DFT results

Calculations on FeVO<sub>4</sub> (space group Cmcm) ([010], [001] shear strain component = +2.25%) with PET-OMat-S (machine-learned potential) yield a strain energy per atom of 1.122 meV atom⁻¹ and a shear stress σ<sub>s</sub> of 1.274 GPa.